r²SCAN predicts that monoclinic LiSnBr₃ (#11) has a shortest distance from Br to its first shell of neighbours of 2.531 Å and a longest distance from Br to its first shell of neighbours of 3.082 Å.
r2SCAN+D3(BJ) gives TaNbO2Br4I2 (Cm) a shortest distance from Br to its first shell of neighbours of 2.436 Å and a longest distance from Br to its first shell of neighbours of 2.445 Å.
r²SCAN gives monoclinic Cs₂HfCl₄Br₂ (#12) a shortest distance from Br to its first shell of neighbours of 2.626 Å and a longest distance from Br to its first shell of neighbours of 2.626 Å.
r²SCAN predicts that monoclinic Li₃Tl₂Br₅ (#12) has a shortest distance from Br to its first shell of neighbours of 2.502 Å and a longest distance from Br to its first shell of neighbours of 2.847 Å.